Simulation summary

Within r2SCAN+rVV10, W2TiSiC4 (P3m1) is found to have a calculated band gap of 0.00 eV.

PdAl2 (P-62m) was studied in DFT (r2SCAN), where its density equals 5.936 g/cm³, its mean distance to the nearest neighbour equals 2.603 Å, its lattice constant a equals 7.216 Å, its lattice constant c equals 2.984 Å and its shortest distance from Pd to another atom equals 2.545 Å.